compound	space group	case	functional	result	measured
Rb2PdCl4F2	C2/m	Ni substituting for Pd, 1 in 4	DFT-HSE06	computed maximum gap around the Fermi energy 1.952 eV; computed occupied-unoccupied gap 1.952 eV	-
K2SnSe3	No. 2	neutral Se on the Sn site, cell size N_atoms = 36	mBEEF	computed maximum gap around the Fermi energy 1.749 eV; computed occupied-unoccupied gap 1.749 eV	-
AgNCO	No. 148	-	B3LYP	computed maximum gap around the Fermi energy 4.582 eV; computed occupied-unoccupied gap 4.582 eV	-
tetragonal SiS2	No. 122	Bi-for-Si substitution, 1 out of 16	DD-r2SCANH	computed maximum gap around the Fermi energy 1.837 eV; computed occupied-unoccupied gap 1.407 eV; cell spin magnetic moment 1 Bohr magnetons; maximum spin magnetic moment on a single atom 0.154 Bohr magnetons	-
MgZn2S2Se	No. 8	-	DFT-r2SCAN	computed maximum gap around the Fermi energy 2.704 eV; computed occupied-unoccupied gap 2.704 eV	-
Ba2ZnAs2	C2/c	-	DFT (LDA)	computed maximum gap around the Fermi energy 0.798 eV; computed occupied-unoccupied gap 0.798 eV	-
LaZnF5	No. 15	neutral Zn interstitial, cell size N_atoms = 28	DFT-r2SCAN	computed maximum gap around the Fermi energy 3.374 eV; computed occupied-unoccupied gap 3.374 eV	-
c-Hf3N4	-	-	PBE0	computed maximum gap around the Fermi energy 2.658 eV; computed occupied-unoccupied gap 2.658 eV	band gap = 1.8 eV (cubic (c-Hf3N4))